SrHg₂In₂ (space group I4/mmm) by DFT-r2SCAN -> rigidity modulus 16.7 GPa, elastic modulus 44.6 GPa, Poisson's ratio ν 0.34, density ρ 8.75 g/cm^3, inverse volume compressibility 43.9 GPa, A^U 0.41
BiInO₂ (space group P6₃/mmc) by DFT-r2SCAN -> rigidity modulus 41.9 GPa, elastic modulus 113 GPa, Poisson's ratio ν 0.35, density ρ 8.81 g/cm^3, inverse volume compressibility 125 GPa, A^U 2.5
ZrTiZnGa (space group I4̄m2) by DFT-r2SCAN -> rigidity modulus 58.6 GPa, elastic modulus 150 GPa, Poisson's ratio ν 0.28, density ρ 6.69 g/cm^3, inverse volume compressibility 113 GPa, A^U 0.99
KVO(PO₄) (potassium vanadyl phosphate) (space group P2₁2₁2₁) by r2SCAN+U -> rigidity modulus 21.7 GPa, elastic modulus 55.0 GPa, Poisson's ratio ν 0.27, density ρ 2.85 g/cm^3, inverse volume compressibility 39.2 GPa, A^U 0.53
BaGeTe₂ (space group C2/c) by r2SCAN+rVV10 -> rigidity modulus 10.3 GPa, elastic modulus 27.2 GPa, Poisson's ratio ν 0.32, density ρ 5.08 g/cm^3, inverse volume compressibility 24.5 GPa, A^U 8.5
CaMgPt (space group Pnma) by DFT-r2SCAN -> rigidity modulus 29.8 GPa, elastic modulus 78.1 GPa, Poisson's ratio ν 0.31, density ρ 6.64 g/cm^3, inverse volume compressibility 67.9 GPa, A^U 0.30
Ti₄VO₈ (space group P1) by r2SCAN+U -> rigidity modulus 74.5 GPa, elastic modulus 183 GPa, Poisson's ratio ν 0.23, density ρ 4.12 g/cm^3, inverse volume compressibility 104 GPa, A^U 0.66
Ti₃Fe₂Ag (space group P4/mmm) by DFT-r2SCAN -> rigidity modulus 56.3 GPa, elastic modulus 147 GPa, Poisson's ratio ν 0.30, density ρ 6.84 g/cm^3, inverse volume compressibility 122 GPa, A^U 0.19